Computed values

With GLLB-SC, we obtain for GeBi4Te7 (P-3m1, #164) (at a pressure of 4 GPa) a computed band gap of 0.60 eV. In experiments on GeBi4Te7 (P-3m1) at ambient pressure, the band gap is 0.22 eV (0 K).

With GGA-PBEsol, we obtain for a sheet of TaTeSe (in the unit cell of MoTeSe) a lowest optical phonon at the zone centre (negative if imaginary) of -34.33 cm⁻¹.